Calculated properties

formula, functional, interfacial energy [J/m²]
Ho in contact with BeTe(110), r²SCAN, -2.17
Ir in contact with GaP(110), r²SCAN, 0.625
RuO2 on Si(111), r²SCAN, -5.35
Eu in contact with InAs(001), r²SCAN, -3.58
Sn in contact with InAs(001), r²SCAN, 0.178